Calculated properties

Compound  Symmetry  Functional  net magnetization [μ_B/atom]
Ca2Cu3Zn14  R-3m  r²SCAN  0.00
Ti4PdB6  P-6m2  r²SCAN  0.00
Sc4HfP5  P63/mmc  r²SCAN  0.00
Mg8Ni5O14  P-1  r2SCAN+U  0.00
Ti2W3Mo5Re4  P4/mmm  GGA-PBEsol  0.00
KCu3Au2  P6/mmm  r²SCAN  0.00
chalcopyrite NaPN2  -  r2SCAN+rVV10  0.00
Hg2Ga4GeSiP8  P-42m  HSE  0.00
PbO  Ibam  r²SCAN  0.00
Sc8O6N  Fm-3m  r²SCAN  0.00
Hf3Ti  P-6m2  r²SCAN  0.00
LiZnGaGeP2S2  P-4  HSE  0.00